- Pt₄AgCuIn₂ in P4/mmm, tetragonal, -1.5% axial strain in the [110] direction: LDA a-axis lattice constant 4.002 Å, lattice parameter c 7.672 Å, volumetric mass density 15.97 g cm⁻³, mean nearest-neighbor separation 2.745 Å, shortest center-to-vertex distance in the Pt coordination polyhedron 2.724 Å, first-shell Pt bond distance (max.) 2.852 Å
- Ta₂W₂Ge₃Si₅ in Pm, monoclinic: LAK (remark: doubtful: it includes the strain energy of another functional's geometry) formation enthalpy -0.09 eV/atom
- TaNbO₅ in I4mm, tetragonal, at p = 4 GPa: PBE (remark: doubtful) hole conductivity effective mass (directional harmonic mean) 1.504 m0
- Bi2ZrWO8 in C2, +2.4% biaxial strain in the (010) plane: PBE (remark: doubtful) average electron effective mass 0.80 m0
- Zr₅Al₂C₃ in R3̄m, rhombohedral, -4.5% (0001) biaxial strain, out-of-plane dimension fixed: PBEsol DOS within ~0.2 eV of EF 0.384 states/eV per atom, strain energy Es 85.60 meV atom⁻¹, average in-plane stress (tensile positive) -20.32 GPa
- InBPSb in Pmm2, orthorhombic: PBE average volume per atom 22.1 Å³ per atom
- BiSb₃S₆, 2D sheet, keeping the BiSb₃Se₆ lattice: PBEsol mean nearest-neighbor separation 2.617 Å, distance between the outermost atomic planes 6.314 Å, mean radius of the first coordination shell around the sulfur site 2.810 Å
- ordered InSe₀.₅S₀.₅, 2D sheet, under an in-plane biaxial strain of +1.2%: LDA strain energy Es 2.034 meV atom⁻¹, average in-plane stress σ2D (+ tensile, − compressive) 0.918 N/m
- chalcopyrite MgSiN2 in I-42d, -3.6% biaxial strain in the (001) plane: r2SCAN softest optical mode frequency at q = 0 (negative if unstable) 316.3 cm-1
- Ge₅Si in Imm2, orthorhombic, +1% (001) biaxial strain, out-of-plane dimension fixed: GFN1-xTB (tight binding) softest optical mode frequency at q = 0 (negative if unstable) 67.47 cm-1
- Ta₃TiVC₅ in I4mm, tetragonal, +1.5% axial strain in the [001] direction: PBE average volume per atom 10.8 Å³ per atom
- ordered Sc₀.₈In₀.₂N in R3̄m, rhombohedral: PBE calculated band gap 0.50 eV